DFT results

[r²SCAN+rVV10] tetragonal VGaAl2(111) surface (I-4m2, #119): γ_surf = 2.00 J/m2
[r²SCAN] orthorhombic Ho2AlGe2(112) surface (Immm, #71): γ_surf = 1.20 J/m2
[r²SCAN+rVV10] tetragonal Mg2TeSe(101) surface (I-42d, #122): γ_surf = 0.64 J/m2
[r²SCAN] cubic Tl4MoO5(100) surface (P213, #198): γ_surf = 0.07 J/m2
[r²SCAN] trigonal Ba24IrSb7(BO3)8(0001) surface (P-3m1, #164) (remark: may be polar): γ_surf = 0.72 J/m2
[r²SCAN] monoclinic Be2GeSiN4(010) surface (Pc, #7): γ_surf = 2.26 J/m2
[r²SCAN] Cd4Te3S (I-42m), (110) surface: γ_surf = 0.30 J/m2
[r²SCAN] Sc3Rh4Al (R-3m), (11-20) surface: γ_surf = 1.84 J/m2
[r²SCAN] cubic MoCo2Zn(331) surface (Fm-3m, #225): γ_surf = 2.67 J/m2
[r²SCAN] orthorhombic Zr3Pd4P3(201) surface (Pnma, #62), same facet, different termination: γ_surf = 1.79 J/m2
[r²SCAN+rVV10] monoclinic BaRhPdBi2(103) surface (P21/m, #11): γ_surf = 0.89 J/m2
[GGA-PBEsol] triclinic Lu4Sc11O21(11-3) surface (P-1, #2): γ_surf = 1.34 J/m2
[r²SCAN] orthorhombic Mn4GeP(102) surface (Pnma, #62): γ_surf = 1.52 J/m2
[r²SCAN] hexagonal Be3TaN3(11-20) surface (P-6m2, #187): γ_surf = 2.59 J/m2
[GGA-PBEsol] Y7Zr8N16 (R-3m), (0001) surface: γ_surf = 0.64 J/m2
[r²SCAN] NaMoO3 (Cmcm), (131) surface: γ_surf = 0.73 J/m2
[r²SCAN] hexagonal TiBeGa(0001) surface (P63/mmc, #194): γ_surf = 2.05 J/m2
[r²SCAN] OsIrSiP7 (P21), (14-1) surface (remark: may be polar): γ_surf = 1.42 J/m2
[r²SCAN] Na2S2O7 (C2), (001) surface (remark: perhaps lowered by a distortion): γ_surf = 0.30 J/m2
[r²SCAN] KNd2CuS4 (Cmcm), (131) surface: γ_surf = 0.58 J/m2
[r²SCAN] CsScSe2 (R3m), (01-15) surface: γ_surf = 0.29 J/m2
[r²SCAN] hexagonal MnMoN2(10-12) surface (P63/mmc, #194) (remark: may be polar): γ_surf = 2.23 J/m2
[r²SCAN] tetragonal W4ReB2P(102) surface (I4/mcm, #140): γ_surf = 2.32 J/m2
[GGA-PBEsol] Mg2TiO4 (P4122), (001) surface (remark: may be polar): γ_surf = 1.80 J/m2